Simulation summary

* O_i close to the Si(001)–SiO2 boundary, 2.8 Å into the Si from interface 1, bonded to 2 Si at charge 0: HSE06 (remark: one site in one model; shallow levels aren't counted) stable defect charge state q from VBM to CBM of Si 0.00 e